1. Zr4RuRh (No. 123), neutral Zr antisite on the Rh site, 24-atom cell, from the pure elements: PET-OMat-S (machine-learned potential) defect formation energy 2.47 eV
2. CsKIn2I4 (No. 10), neutral vacant In site (site 2 of 2), 32-atom cell, from the pure elements: N12 (remark: doubtful: it includes the strain energy of another functional's geometry) defect formation energy 0.96 eV
3. SrIr6SiAs3 (No. 187), neutral vacant Ir site (10-fold site), 33-atom cell, from the pure elements: r2SCAN+SOC (remark: doubtful: it includes the strain energy of another functional's geometry) defect formation energy 0.41 eV
4. TaNbCu2Al2 (No. 38), neutral Cu antisite on the Al site (next to 2 Al, 4 Cu, 3 Nb and 3 Ta), 36-atom cell, from the pure elements: DFT-r2SCAN defect formation energy 1.27 eV
5. Ag4Cu3 (No. 166), neutral interstitial N, 28-atom cell, Cu-rich: r2SCAN+SOC (remark: doubtful: it includes the strain energy of another functional's geometry) defect formation energy 1.03 eV
6. Sc2Bi2Sb2Te9, neutral Sb-on-Te antisite (site 8 of 9) in a sheet, 30-atom cell, from the pure elements: DFT-PBEsol defect formation energy 0.96 eV
7. In7AlAs8 (No. 160), neutral vacant In site (site 5 of 7), 48-atom cell, from the pure elements: DFT-r2SCAN (remark: doubtful) defect formation energy 3.84 eV
8. MgLaCuZn (F-43m), neutral Zn-on-Mg antisite, 32-atom cell, from the pure elements: DFT-PBEsol defect formation energy 0.30 eV
9. AuCoS2 (P2/c), neutral Au-on-S antisite, 32-atom cell, from the pure elements: DFT-r2SCAN defect formation energy 2.23 eV
10. ZrPtPdIn (No. 216), neutral Zr antisite on the Pt site, 32-atom cell, from the pure elements: MS0 (remark: doubtful: it includes the strain energy of another functional's geometry) defect formation energy 2.21 eV
11. MgSc4Cu5 (No. 123), neutral vacant Sc site (site 1 of 2), 40-atom cell, from the pure elements: SCAN+rVV10 (remark: doubtful: it includes the strain energy of another functional's geometry) defect formation energy 2.84 eV
12. Ti4MoRu3 (No. 123), neutral Ru antisite on the Ti site (next to 4 Mo and 4 Ru), 32-atom cell, from the pure elements: DFT-HSE06 (remark: doubtful: it includes the strain energy of another functional's geometry) defect formation energy 0.65 eV